Simulation summary

KTbS2 (space group R-3m, rhombohedral), interstitial H atom by DD-RSH-CAM (remark: 4f levels left out) → transition level above valence band (+1/-1) 2.63 eV, transition level below conduction band (+1/-1) 1.32 eV
Cu4Zr7S16 (space group R3m, rhombohedral), Cu vacancy, Wyckoff position 3a (0, 0, 0.12) by r2SCAN with HSE06 band edges (remark: further charges may be stable) → transition level above valence band (0/-1) 0.02 eV, transition level below conduction band (0/-1) 1.07 eV